compound; symmetry; case; functional; remark; result
beta-carborundum; -; Mn on the Si site, 3C polytype, charge 0, spin 3/2, about Cs symmetry, nucleus: Si with 4 C at 1.87 to 1.89 Å, 3.12 Å from the atom with the most spin, mean of 2 alike; r2SCAN on HSE06 geometries; the isotropic part lacks core polarization; "isotropic ²⁹Si hyperfine coupling a -14.8 MHz; axial ²⁹Si hyperfine coupling b (A∥ = a + 2b) -1.00 MHz"
Nb4N3; I4/mmm; Pd on N's site, the lowest of the inequivalent sites, rich limits set by the pure elements or spontaneous vacancies, ignoring other compounds; optB86b-vdW on r2SCAN geometries; not checked against measurements; "solution energy (Nb-rich, Pd from bulk Pd) 4.09 eV; solution energy (N-rich, Pd from bulk Pd) 6.77 eV"
ordered Hf0.5Zr0.5O2; Pc, #7; pair made of Si on the Hf site and Si on the Hf site, polar orthorhombic phase, Hf and Zr in alternate (001) planes, charge -1, spin 1/2, about C1 symmetry, nucleus: Zr with 8 O at 2.15 to 2.62 Å, with the most spin; DD-PBE0 on HSE06 geometries; "hardly checked against measurements for such a metal; this charge is never the stable one; much of the isotropic part may be the PAW potential's error; the isotropic part is numerically unsure by about 3 MHz; the orbital term is left out, and may be large; the isotropic part lacks core polarization"; isotropic ⁹¹Zr hyperfine coupling a 122 MHz
amorphous In-Ga-Zn oxide (In:Ga:Zn = 4:1:1); -; "Zn atom (bonded to 4 O; 3.54 Å from the defect) at interstitial H (charge +1; as a hydroxyl; nearest metals Ga at 2.7 Å, In at 2.7 Å, In at 2.8 Å, In at 2.9 Å and In at 3.0 Å)"; r2SCAN; "such values missed their lab check; a learned potential made the glass; includes a lasting rearrangement of the glass"; "quadrupole coupling C_Q of ⁶⁷Zn -23.4 MHz; field-gradient asymmetry η 0.69"
orthorhombic antipolar polymorph of ZrO2 with Pbca symmetry; -; epitaxial constraint: polar phase (011), biaxial strain 0%, orientation chosen by lowest energy for this phase; LDA; not checked against measurements; energy relative to the polar Pca21 film -12.9 meV per formula unit
amorphous In-Zn-O with In:Zn = 1:2; -; "Zn atom (bonded to 4 O; 3.99 Å from the defect) at an O vacancy holding two H (charge +2; as one H on metal and a hydroxyl; the missing O was bonded to 1 In and 3 Zn; nearest metals Zn at 1.7 Å, In at 1.9 Å, Zn at 2.2 Å, Zn at 2.7 Å and In at 3.3 Å)"; r2SCAN; "such values missed their lab check; a learned potential made the glass"; "quadrupole coupling C_Q of ⁶⁷Zn 20.8 MHz; field-gradient asymmetry η 0.70"
gaseous Ru(NH2)Cl3; -; -; PW6B95-D3(BJ)//ωB97X-D3(BJ); -; energy of the triplet relative to the singlet 22.9 kJ/mol
Al(CH3CH(CH3)O)(CH3)(NH2)(g) + NH3(g) → Al(CH3CH(CH3)O)(NH2)2(g) + CH4(g); -; -; ωB97X-D3(BJ); -; "Al-C distance (reacting bond in the first reactant) 1.94 Å; Al-C Mayer bond order (reacting bond in the first reactant) 1.11; Hirshfeld charge on the Al in the first reactant 0.60 e; H-N distance (reacting bond in the second reactant) 1.01 Å; H-N Mayer bond order (reacting bond in the second reactant) 1.00"
a-SiO2-coated a-InGaZnO4 (model structure 2); -; "added N atom (bonded to 1 Si at 1.68 Å, 1 Zn at 1.91 Å and 1 In at 2.03 Å; 0.6 Å into the amorphous InGaZnO4 from the interface) at an O vacancy with 2 N in place of 2 O beside it (charge 0; 1.3 Å into the amorphous InGaZnO4 from the interface) in a stack"; HSE06; "one small model of the interface; includes a wider rearrangement of the stack; atoms move off their sites"; intrinsic-atomic-orbital (IAO) charge of N (ground state) -1.27 e
bare Mo(110); -; "band of the Mo-O stretch of O bonded to C and three Mo (the higher in wavenumber of 2 such; one mode per cell) at the reacting site before the step OMe* → H2C=O* + H* (earlier: OMe is adsorbed alone), 1.1 nm² cell"; r2SCAN+rVV10; such values missed their lab check in r2SCAN+rVV10; "harmonic wavenumber 383 cm-1; harmonic wavenumber with D in place of H 370 cm-1"
free-standing (110) slab of polar orthorhombic (Pca21) HfO2 with 8 cation layers; -; polarization along c, NH substituted for O on both surfaces, 3 per surface per 36 Å² cell; r2SCAN+rVV10; "not checked against measurements; sensitive to the arrangement of H"; change in ionisation energy from the bare film (from the bulk band edge, mean of both faces) -0.03 eV
MoF6* on Si-terminated Mo3Si(110) precovered by CH3* at 5.9 nm⁻²; -; surface cell area 1.35 nm²; rev-vdW-DF2; the layer rearranges into a higher form than its reference, and a lower one may exist; "shortest bond from adsorbate F to surface Si 1.78 Å; shortest bond from adsorbate F to surface Mo 2.15 Å; longest Mo-F bond length within the adsorbate 2.14 Å"
the aqueous cleavage of the Ge-O bond of Ge(OH)3-OSiH3 (a cluster model of SiGe's oxide) by H3PO4; -; 6 further explicit waters, etchant at 1 mol/L, associative path; ωB97M-V/SMD//B3LYP-D4; this method missed its lab check; "gas-phase electronic part of the Gibbs energy barrier at 25 °C -28.7 kJ/mol; continuum solvation part of the Gibbs energy barrier at 25 °C -2.6 kJ/mol; zero-point part of the Gibbs energy barrier at 25 °C 15.7 kJ/mol; thermal enthalpy part of the Gibbs energy barrier at 25 °C -5.4 kJ/mol; entropic (-TΔS) part of the Gibbs energy barrier at 25 °C 72.1 kJ/mol"
titanium disilicide; Cmcm, #63; vanadium diffusion by exchange with a vacancy, Ti-site substitution plus Ti vacancy, a < c < b cell convention; r2SCAN; -; "Bader charge of V (in the lowest state) 0.91 e; magnetic moment of V (in the lowest state) 0 μB; relaxation volume (in the lowest state) -9.1 Å³; shortest V-Si distance (in the lowest state) 2.51 Å"
unsaturated bond on a Si atom bonded to three N atoms, close to the interface of Si3N4 on the polar faces of GaN; -; 1.0 Å into the amorphous Si3N4 from interface 2, the N face, (000-1), of GaN against Si3N4, total charge 0, reaction: Si• + HF → Si-F + H; LC-ωPBE; "one path at one site in one model; not checked against measurements"; reaction energy from separated reactants to separated products -0.84 eV
gas-phase oxidative addition Ru(cymene) + HBr → RuH(cymene)Br; -; cymene: p-cymene; r2SCAN-D4//ωB97X-D3(BJ) (ωB97X-V for some structures); "the same calculation in ωB97M-V missed its lab check on activation energies; spin-contaminated"; activation enthalpy at 298 K (from separated reactants, singlet path) -33.7 kJ/mol
β-Si3N4(0001) with 6.0 NH2/nm² and 6.0 NH/nm²; -; "band of the bend of NH bonded to two Si (the lower in wavenumber of 2 such; one mode per cell) at the reacting site before the step N-H* + N-Hf(NH2)3* → (N)2Hf(NH2)2* + NH3 (earlier: HfCl4 binds at N-H and loses Cl as HCl, then NH3 replaces the grafted group's Cl with NH2, releasing HCl (three times)), cell area 1.5 nm²"; rev-vdW-DF2; not checked against measurements; infrared intensity (per cell, field normal to the surface) 0.5 km/mol
bare Cr2O3(01-12); -; reaction Cr(CH3COO)2* + CH3COOH(g) → Cr(CH3COO)3* + H* (on O) at a top Cr atom (originally bonded to 5 O), 1.32 nm² cell; rev-vdW-DF2//r2SCAN+rVV10; "not checked against measurements; a state may be metastable; the last uptake includes an O atom's return to its site"; reaction energy of the ligand's uptake -2.06 eV
surface step TiI4* + Al* → TiI3* + AlI* on the Al-terminated Al3Ti(110) surface carrying 17.1 preadsorbed Al per nm²; -; surface cell area 1.4 nm²; r2SCAN+rVV10//rev-vdW-DF2; "the same calculation in rev-vdW-DF2 missed its lab check on clean surfaces' barriers; the surface itself rearranges; only an estimate, as no saddle converged"; energy of the transition state less that on the clean surface, both relative to the gas 0.94 eV
gas-phase protolysis Pt(CH3O)(MeCp)(CH3)2 + CH3OH → Pt(CH3O)2(MeCp)(CH3) + CH4; -; -; ωB97X-D3(BJ); -; "Pt-O distance (new bond in the first product) 1.99 Å; Pt-O Mayer bond order (new bond in the first product) 0.68; Hirshfeld charge on the Pt in the first product 0.60 e; H-C distance (new bond in the second product) 1.10 Å; H-C Mayer bond order (new bond in the second product) 1.00"
bare Al(111); -; "C atom (bonded to O and Co; one of 2 alike) of intact adsorbed CoCp(CO)2, coverage 0.91 per nm²"; PBEsol ΔSCF on r2SCAN+rVV10 geometries; "not checked against measurements; partly dissociated, with a bond stretched by over 18%"; core-level C 1s binding-energy shift (relative to C bonded to O and Co in gaseous CoCp(CO)2, after adding the adsorbate-free surface's work function) -2.58 eV
Ir atom dissolved interstitially in amorphous SiOCN with 11% H content; -; net charge -1, mean of per-cell minimum-energy sites; r2SCAN; the glass is a bond-switching model; "Bader charge of Ir -0.81 e; net spin moment 0.0 μB"
BiSbTe3; P2/m; Ca on Sb's site, an ordered alloy; HSE06; this method missed its lab check; "highest stable charge 0.00 e; lowest stable charge -1 e"
wurtzite GaN; P63mc; Mn on Ga's site next to a vacancy of N, charge 0, spin 5/2, about Cs symmetry, nucleus: Ga with 4 N at 1.91 to 1.96 Å, 3.19 Å from the atom with the most spin, mean of 2 alike; DD-PBE0 on HSE06 geometries; the isotropic part lacks core polarization; "isotropic ⁶⁹Ga hyperfine coupling a 8.99 MHz; axial ⁶⁹Ga hyperfine coupling b (A∥ = a + 2b) 0.69 MHz"
HfF4(-111) facet; -; reaction Hf* + 4 F* + 2 CH3OH(g) → Hf vacancy + HfF2(OCH3)2(g) + 2 HF(g) at a top Hf atom (originally bonded to 6 F), 1.78 nm² surface cell; RPBE//r2SCAN+rVV10; r2SCAN+rVV10 missed its lab check on which materials etch; overall reaction energy per atom removed 2.07 eV
RuSi; Pm-3m; dissolved Pd, rich limits set by the pure elements or spontaneous vacancies, ignoring other compounds; RPBE on r2SCAN geometries; "the same calculation in r2SCAN missed its lab check; may not be converged with the cell's size; this route is in doubt"; "equilibrium activation energy of diffusion by Ru vacancies, from its most stable site (Ru-rich) 4.33 eV; equilibrium activation energy of diffusion by Si vacancies, from its most stable site (Ru-rich) 3.39 eV; equilibrium activation energy of diffusion by Ru vacancies, from its most stable site (Si-rich) 3.86 eV; equilibrium activation energy of diffusion by Si vacancies, from its most stable site (Si-rich) 4.80 eV"
hexagonal lanthanum(III) oxide; -; C on the O site, net magnetization 0 μB (q = +4), 1 μB (q = +3), metastable geometry for q = +4; HSE06; "one charge is never the lowest (negative U); the host also self-traps holes; such energies were too low in their lab check"; "vertical emission energy if radiative (hole capture at charge +3) 1.39 eV; vertical photoionization energy (hole release from charge +4) 3.97 eV"
Ni(iPr-amd)2 adsorbed on Ni/Si-terminated NiSi(111) precovered with 3.9 I per nm²; -; 1.54 nm² cell, iPr-amd: N,N'-diisopropylacetamidinate; r2SCAN+rVV10//rev-vdW-DF2; the same calculation in rev-vdW-DF2 missed its lab check on clean surfaces; adsorption energy (negative if bound) -1.57 eV
elemental ruthenium; Fm-3m, #225; pulled along [100] under a steady isostatic pressure of 4 GPa, otherwise free to deform, stress and strain zeroed after pressurization; PBEsol; past the first instability in r2SCAN; "true tensile stress (at 7.5% tensile strain) 26.4 GPa; true tensile stress (at 10% tensile strain) 34.0 GPa; true tensile stress (at 12.5% tensile strain) 40.7 GPa; true tensile stress (at 15% tensile strain) 46.3 GPa; true tensile stress (at 17.5% tensile strain) 50.4 GPa; true tensile stress (at 20% tensile strain) 53.1 GPa"
InAl3P4; P-43m; Fe on Al's site, an ordered alloy; DD-RSH-CAM; this method missed its lab check; "highest stable charge 0.00 e; lowest stable charge -1 e"
bare (100) surface of TiN; -; ordered monolayer of the sulfonic acid C10H5F17O3S (R-SO3H → RSO3* + ½ H2, R = 1H,1H,2H,2H-perfluorodecyl); rev-vdW-DF2; this kind of calculation missed its lab check; packing density with the lowest energy per molecule (out of 2.8, 3.2 and 3.74) 2.80 molecules/nm²
beta-gallia; C2/m, #12; Ti on the Ga site, charge 0, spin 1/2, on the Ga site with 6 O at a mean 2.00 Å, about Cs symmetry, nucleus: Ga with 4 O at 1.83 to 1.87 Å, 3.32 Å from the atom with the most spin; PBEsol on HSE06 geometries; the isotropic part lacks core polarization; "isotropic ⁶⁹Ga hyperfine coupling a 41.9 MHz; axial ⁶⁹Ga hyperfine coupling b (A∥ = a + 2b) 0.51 MHz"